[DFT-r2SCAN] tetragonal MgPt₆Sb in P4/mmm: DOS at EF with SOC = 0.45 per eV per atom
[r2SCAN+rVV10] rhombohedral La₈IrAs₃Te₄ in R3̄m: spin contribution to the total magnetic moment with SOC = 1.94 μB per formula unit
[DFT-r2SCAN] monoclinic MnZn₁₃ in C2/m: formation energy from the elements = 0.04 eV per atom
[DFT-r2SCAN] orthorhombic KBeP₃O₉ in P2₁2₁2₁: average Bader volume per K atom = 20.7 Å3, average Bader volume per Be atom = 1.3 Å3, average Bader volume per P atom = 2.9 Å3, average Bader volume per O atom = 17.1 Å3
[DFT-r2SCAN] tetragonal Fr₄Pa₃O₁₀ in I4/mmm: interband contribution to ε2 at 0.5 eV = 1.9, interband contribution to ε2 at 0.75 eV = 1.4, interband contribution to ε2 at 1 eV = 0.98, interband contribution to ε2 at 1.25 eV = 0.45, interband contribution to ε2 at 1.5 eV = 0.67, interband contribution to ε2 at 2 eV = 0.53
[r2SCAN+rVV10] triclinic C₂₆H₂₈CoF₂N₄O₁₀ in P1̄: average Bader volume per N atom = 14.4 Å3, average Bader volume per H atom = 4.4 Å3, average Bader volume per Co atom = 9.2 Å3, average Bader volume per C atom = 9.4 Å3, average Bader volume per O atom = 17.0 Å3, average Bader volume per F atom = 14.5 Å3
[DFT-r2SCAN] orthorhombic Ba₃Pt₃Zn₂ in Cmcm: interband contribution to ε2 at 3 eV = 11, interband contribution to ε2 at 5 eV = 4.4
[r2SCAN+rVV10] orthorhombic PuCl₄ (plutonium tetrachloride) in Cmmm: valence band effective density of states Nv at 300 K = 1.5e+20 cm^-3, separation of the two highest valence bands in the VBM spin channel = 0.23 eV, ΔE to VB top of opposite spin = 0.62 eV
[DFT-HSE06] monoclinic KCe₃Br₈ in C2/m: calculated VBM–CBM gap = 0.96 eV
[r2SCAN+rVV10] IOCl in P21/c: calculated direct gap Eg^dir = 1.84 eV, calculated fundamental gap including spin–orbit effects = 1.50 eV
[DFT-r2SCAN] orthorhombic ZrNiCd in Cmcm: shortest Ni–Ni distance = 2.49 Å, distance between the nearest nickel and cadmium atoms = 2.64 Å, distance between the nearest zirconium and nickel atoms = 2.66 Å
[r2SCAN+U] rhombohedral Cu₂MnTeO₆ in R3: calculated band gap of the insulating spin channel = 1.68 eV
[DFT-HSE06] cubic PbF₂ (lead fluoride) in Fm3̄m: calculated VBM–CBM gap = 5.73 eV [measured: band gap 5.0 eV (CaF2 type, approximate)]
[r2SCAN+rVV10] ZrSe3 in P21/m: 4d orbital population per Zr atom (occupied states) = 2.8, 4p orbital population per Se atom (occupied states) = 4.3, barycentre of the filled part of the Se 4p band referenced to the valence band edge Ev = -2.81 eV
[DFT-r2SCAN] orthorhombic Rh₂InSi in Cmcm: product of resistivity and electron mean free path along the least favourable axis = 30.4 ×10⁻¹⁶ Ω m²
[r2SCAN+rVV10] InGe6Se8 in R-3: electric field gradient (EFG) Vzz at indium nuclei = 2.48 ×10²¹ V/m², EFG asymmetry parameter η at the In site = 0.00, In quadrupolar coupling magnitude = 46.4 MHz, highest nuclear quadrupole resonance frequency of indium = 7.73 MHz, electric field gradient (EFG) Vzz at germanium nuclei = -5.85 ×10²¹ V/m², EFG asymmetry parameter η at the Ge site = 0.45
[DFT-r2SCAN] tetragonal Ti₅Co₄Rh in P4/mmm: distance between the nearest titanium and cobalt atoms = 2.58 Å, distance between the nearest titanium and rhodium atoms = 2.68 Å
[r2SCAN+rVV10 shifted to the HSE06 gap] BiCdSe2I in C2/m: calculated absorption onset energy minus bandgap = 0.24 eV, energy at which direct absorption first reaches 10 per micrometre = 2.64 eV, α at 589 nm (direct transitions only) = 0.026 per μm, ideal PCE at 0.5 μm absorber thickness (direct transitions only) = 15.4 %
[DFT-r2SCAN] triclinic CsRh(HF₂)F₄ in P1̄: electron DOS mass mde = 16 m_0, effective density of states in the conduction band at 300 K = 1.5e+21 cm^-3, energy separation to the next conduction band of the same spin = 1.85 eV, separation between the spin-up and spin-down conduction band minima = 1.43 eV, effective mass of holes = 11 m_0, density-of-states mass md* for holes = 8.8 m_0
[DFT-r2SCAN] TiAuZn6 in P4/mmm: formation energy from the elements = -0.18 eV per atom
[r2SCAN+rVV10 shifted to the HSE06 gap] tetragonal C₄H₁₂Cl₂CoN₂₀ in P4nc: no(589 nm) = 1.76, refractive index for 589 nm light polarised parallel to the c-axis = 1.70
[DFT-r2SCAN] Ag3Au4Ga4 in P-1: color coordinate L* = 88, color coordinate a* = 1, b* = 1, CIE 1976 a,b chroma = 1
[DFT-r2SCAN] tetragonal YNbGe in P4/nmm: color coordinate L* = 75, color coordinate a* = 0.00, b* = -5, CIE 1976 a,b chroma = 5
[DFT-r2SCAN] HfRuSb in F-43m: average Bader volume per Hf atom = 15.0 Å3, average Bader volume per Ru atom = 22.0 Å3, average Bader volume per Sb atom = 25.0 Å3